Calculated properties

formula; symmetry; method; formation energy referenced to the Imm2 phases of HfTi2Os3Al6 and HfTi2Fe3Al6 [meV/atom]
Al6Os2FeTi2Hf; Imm2; AM05; -7.909